DFT results

Q: What does r²SCAN-D4//ωB97X-D3(BJ) give for the gas-phase protolysis Al(CH3CH(CH3)O)(CH3)2 + HCl → Al(CH3CH(CH3)O)(CH3)Cl + CH4?
A: The enthalpy of reaction at 298 K is -171.8 kJ mol⁻¹.

Task: estimate the r²SCAN result for the Σ51 (772)[1-10] symmetric tilt grain boundary in bcc W.
Answer: smallest distance between two W atoms 2.48 Å

Task: estimate the a mean-field microkinetic model on optB88-vdW//rev-vdW-DF2 (worse than guessing on published processes) result for thermal-mode ALD Ru on Ru(0001) (precursor: Ru(tmm)(CO)3, tmm = trimethylenemethane, co-reactant: (CH3)2NNH2) (doses: 10 Pa for 2 s then 100 Pa for 10 s, with 5 s purges, tmm: trimethylenemethane) (remark: this model missed its lab check; the model has no sink for the precursor's carbon, so any that stays limits growth; no growth of Ru, with solid C favoured; that may be false, as this functional puts deposition too far uphill).
Answer: net Ru growth per cycle at 100 °C 0.00 atoms/nm²

Task: estimate the HSE result for an O vacancy near the interface in HfO2/SiO2/Si(110) (1.0 Å into the amorphous SiO2 from interface 2, the first interface of SiO2 with HfO2, at a site bonded to 2 Hf + 1 Si) (remark: one site in one model; this method missed its lab check).
Answer: isotropic 29Si hyperfine splitting constant of the atom bearing the most spin density, in the +1 charge state -891.1 MHz

Q: What does r²SCAN on r²SCAN+rVV10 geometries give for one Ar atom in hydrogenated amorphous silicon carbonitride (SiCN:H) with 39% H (modelled as Si36N22C28H54) (at one cell's bottleneck, in a ring of 12 Si, 5 C and 7 N atoms, centred 1.4 Å from the nearest atom of the undisturbed glass, closest contact Ar to H 2.29 Å) (remark: not checked against measurements; the glass is a bond-switching model)?
A: The energy barrier for permeation from the gas phase to the highest saddle point on the most favourable path through the glass is 1.94 eV and the Ea for diffusion (highest transition state on the easiest route through the glass vs. the most stable site) is 2.02 eV.

Q: What does r²SCAN give for an In atom (neighbours O at 2.05, 2.08, 2.14 and 2.28 Å; nearest metal Ga at 2.87 Å; 5.02 Å from the defect) at an O vacancy holding one H (charge 0; as H on metal; the missing O was bonded to 2 Ga and 1 Zn; nearest metals Ga at 1.9 Å, Zn at 1.9 Å, Ga at 2.5 Å, Ga at 3.2 Å and In at 3.4 Å) in a-InGaZnO (In:Ga:Zn = 1:3:2) (remark: a learned potential made the glass; this form is never the stable one in HSE06)?
A: The s-projected atomic spin population (PAW sphere) is 0.064 electrons, the p spin population ρp inside the atom's PAW sphere is 0.040 electrons and the d spin density integrated over the atom's PAW sphere is 0.016 electrons.

Q: What does HSE give for interstitial Mg (Mg_i) in GaAs (q = +2)?
A: The Mg–As distance to the 4 nearest As neighbors is 2.54 Å, the harmonic magnesium–arsenic stretch constant for the 4 closest arsenic atoms is 4.5 eV/Å², the Mg–Ga distance to the 6 nearest Ga neighbors is 2.94 Å and the harmonic magnesium–gallium stretch constant for the 6 closest gallium atoms is 1.8 eV/Å².

Q: What does HSE give for self-trapped holes (a peroxide at charge +2) in amorphous InGaZnO4 (cooled at 3 K/ps) (on atoms within a few Å of an O site at the top of the valence band, originally bonded to Ga at 1.80 Å, Zn at 1.91 Å, Zn at 1.98 Å) (remark: a learned potential made the glass; not checked against measurements, and a related check on crystals missed; a single hole may be bound too weakly; one site in one model)?
A: The (+/2+) charge transition level below the CBM is 1.72 eV, the (0/+) charge transition level below the CBM is 2.03 eV, the (+/2+) charge transition level above the VBM is 0.92 eV and the (0/+) charge transition level above the VBM is 0.61 eV.

Q: What does GGA-PBEsol give for the Σ3 (110) twist grain boundary in CsCl-type IrAl (remark: not checked against measurements)?
A: The σGB (grain boundary energy) is 0.663 J/m2.

Task: estimate the r²SCAN+rVV10 result for a loss peak (mostly the Ge-H stretch of GeH bonded to three Ge; the lower in wavenumber of 2 such) in the infrared difference spectrum (after less before, reacting groups only, field normal to the surface, 20 cm-1 line width) of the step H2S(g) → SH* + H* (at two bonded surface atoms (bare Ge and bare Ge)) on otherwise H-covered Ge(110) (1.4 nm² cell) (remark: not checked against measurements; this method's intensities are noisy on Si and Ge, and weak ones by twofold or more; the product may have lower forms).
Answer: lost infrared intensity, normalised to one cell and quoted for a single line of matching height 15 km/mol

Task: estimate the GGA-PBEsol result for the Σ9 (221)[1-10] symmetric tilt grain boundary in CsCl-type NiAl (0 K tensile test along the boundary normal without Poisson contraction, 56-site bicrystal, smallest width 4.0 Å, boundary separation 14 Å, cutoff energy 450 eV, strain referenced to the pristine bicrystal length, tensile positive) (remark: a lower structure of the boundary may exist).
Answer: normal stress σ at a strain of 0% -0.1 GPa, normal stress σ at a strain of 3% 6.6 GPa, normal stress σ at a strain of 6% 12.0 GPa, normal stress σ at a strain of 9% 16.1 GPa, normal stress σ at a strain of 12% 18.9 GPa and normal stress σ at a strain of 15% 20.4 GPa

Q: What does harmonic transition-state theory on r²SCAN+rVV10//rev-vdW-DF2 give for MoHCl4(ads) → MoCl4(ads) + H(ads) on the Mo(110) surface (remark: the same calculation in rev-vdW-DF2 missed its lab check on barriers; the saddle is mainly another motion than the bond's breaking)?
A: The log10(kf/s⁻¹) at 200 °C is 7.0, the log10(kf/s⁻¹) at 300 °C is 7.9, the log10(kf/s⁻¹) at 400 °C is 8.5 and the log10 of the reverse rate constant in s⁻¹ at 300 °C, per site at unit coverages is -2.2.

Task: estimate the r²SCAN result for an O atom (bonded to 2 Ga and 1 Zn; 3.75 Å from the defect) at an O vacancy holding one H (charge -1; as H on metal; the missing O was bonded to 2 Ga and 1 Zn; nearest metals Ga at 1.6 Å, Zn at 2.0 Å, In at 3.0 Å, Zn at 3.2 Å and Zn at 3.4 Å) in a-InGaZnO (In:Ga:Zn = 1:1:2) (remark: such values missed their lab check; a learned potential made the glass; it may ionize in a larger cell; metals trap two of the electrons, and in HSE06 such forms are almost never as stable as charge +1; includes a lasting rearrangement of the glass; the sign means little, as η is near 1).
Answer: ¹⁷O C_Q 5.25 MHz and electric-field-gradient (EFG) asymmetry η 0.92

Q: What does PBEsol on r²SCAN geometries give for Ag incorporated on the Ni sublattice (AgNi) in NiSi (space group No. 62) (remark: not checked against measurements)?
A: The E_sol(Ag), μ_Ag = E_bulk(Ag), μ_Ni = E_bulk(Ni) is 2.43 eV.

Task: estimate the rev-vdW-DF2//r²SCAN+rVV10 result for an originally bare a-HfO2 slab with 0.8 S atoms/nm² substituted on O sites (A = 1.20 nm² per surface cell) (remark: one patch of a glass that a learned potential made).
Answer: vacuum level shift relative to the unmodified surface, referenced to the electrostatic potential deep in the slab 0.05 eV

Task: estimate the one-shot HSE06 on r²SCAN+rVV10 orbitals and geometries result for a (11-20)-cut slab of B4 (wurtzite, P63mc) AlN with 10 cationic layers and vacuum on both sides (H2O coverage of 4 per 27 Å² on each side) (remark: not checked against measurements).
Answer: total energy referenced to the bulk P63mc wurtzite crystal and isolated H2O molecules (T = 0 K) -337.2 meV per cation

Q: What does RPBE//r²SCAN+rVV10 give for the reaction 1/2 Cl2(g) → Cl(surface) on Si(100)-p(2×2) + 13.5 Cl/nm², adsorbed on the bare buckled-dimer surface (A = 1.18 nm² per surface cell) (remark: r2SCAN+rVV10 missed its lab check on metals; a rebuilt layer, which a real surface needn't reach)?
A: The mean energy change of the reaction on going from zero to this coverage is -1.74 eV and the average reaction energy from 10.2 per nm² to this coverage is -1.34 eV.

Q: What does rev-vdW-DF2//r²SCAN+rVV10 give for the reaction RuO4 → RuO4* (between the inhibitors) at a full inhibitor layer of benzotriazole (bound by benzotriazole → C6H4N3* + ½ H2; 5.0 per nm²), less one molecule per cell, on bare TiN(100) (1.78 nm² cell) (remark: not checked against measurements; the adsorbed precursor is ionized, so this holds only at about one per cell; the top may be a constrained point on the way into the layer)?
A: The barrier height measured from the adsorbed state is 1.02 eV.

Q: What does ωB97M-V//r²SCAN+rVV10 give for the reaction Si2H6 → SiH2(SiH3)* + H* (opening one of the surface's Si-O bonds) on amorphous SiO2 after drying, with exposed, strained Si and a free OH coverage of 1.4 per nm² (slab cell with a surface area of 1.45 nm²) (remark: r2SCAN+rVV10 missed its lab check on barriers; one patch of a glass that a learned potential made; the slab has a lower form)?
A: The ΔE‡ relative to the separated reactants is -0.16 eV.

Q: What does LAK on r²SCAN geometries give for an O atom (bonded to 2 Ga and 1 Zn; 2.92 Å from the defect) at an O vacancy holding two H (charge +2; as one H on metal and a hydroxyl; the missing O was bonded to 1 Ga and 3 Zn; nearest metals Zn at 1.8 Å, Zn at 1.9 Å, Zn at 2.1 Å, Ga at 2.4 Å and In at 3.4 Å) in a-InGaZnO (In:Ga:Zn = 1:2:1) (remark: such values missed their lab check; a learned potential made the glass)?
A: The ¹⁷O C_Q is 4.64 MHz.

Q: What does detailed balance with unit sticking on optB88-vdW//rev-vdW-DF2 give for NbI5* on Si-terminated NbSi2(10-12) (remark: the same calculation in rev-vdW-DF2 missed its lab check on binding energies; some starts fell apart, so it may be short-lived)?
A: The log10 of the thermal desorption rate constant k_des in s⁻¹ at 200 °C is -16.3, the log10 of the thermal desorption rate constant k_des in s⁻¹ at 300 °C is -10.4 and the log10 of the thermal desorption rate constant k_des in s⁻¹ at 400 °C is -6.2.

Task: estimate the ωB97M-V//PBE0-D3(BJ) result for the gas-phase reaction Sc(acac)3 + H2O → Sc(OH)(acac)2 + Hacac (acac: acetylacetonato) (remark: not checked against measurements).
Answer: reaction enthalpy at 298 K 85.7 kJ mol⁻¹, ΔGr at 298 K and 1 bar 66 kJ mol⁻¹, ΔGr at 500 K and 1 bar 51 kJ mol⁻¹ and ΔGr at 700 K and 1 bar 37 kJ mol⁻¹

Q: What does transition-state theory with Eckart tunneling on PW6B95-D3(BJ)//ωB97X-D3(BJ) give for the gas-phase reaction HF + SiH(OSiH3)3 → H2 + SiF(OSiH3)3 (second reactant: a molecular model of a hydride; surface modeled: silica) (remark: not checked against measurements)?
A: The log10 rate constant (cm3 molecule-1 s-1, 100 °C, high-P limit) is -29.0, the log10 rate constant (cm3 molecule-1 s-1, 200 °C, high-P limit) is -25.6, the log10 rate constant (cm3 molecule-1 s-1, 300 °C, high-P limit) is -23.4 and the log10 rate constant (cm3 molecule-1 s-1, 400 °C, high-P limit) is -21.8.

Q: What does ωB97M-V//ωB97X-D3(BJ) give for gaseous BH3 (name: borane)?
A: The ΔE for cation relaxation from the neutral equilibrium structure is -1.19 eV.